Computed values

compound	system	method	remark	thermochemical threshold Eth(0 K) [eV]
the gas-phase dissociative ionization e⁻ + Et2S2 → CH3CH2S⁺ (rearranged) + CH3CH2S + 2 e⁻	parent molecule: diethyl disulfide	PBE0-D3(BJ)//ωB97X-D3(BJ)	not checked against measurements	9.97
gas-phase ion-pair formation e⁻ + AlCl2(hfac) → AlCl(hfac)⁺ + Cl⁻ + e⁻	hfac: hexafluoroacetylacetonato	r²SCAN-D4//ωB97X-D3(BJ)	not checked against measurements	8.31
dissociative electron capture by gaseous IrF6 to give IrF5 + F⁻	-	ωB97M-V//ωB97X-D3(BJ)	not checked against measurements; includes a large, rough spin-orbit shift	-0.48
gas-phase dissociative electron attachment e⁻ + Si(OEt)3 → Si(OEt)2 + OEt⁻	-	PBE0-D3(BJ)//ωB97X-D3(BJ)	not checked against measurements	1.30